First-principles data

## trigonal AsGa6N2P3 (space group P3m1, No. 156), under biaxial strain of +2% in the (0001) plane
DFT-PBEsol results
remark: without LO-TO splitting
top zone-centre optical mode: 596 1/cm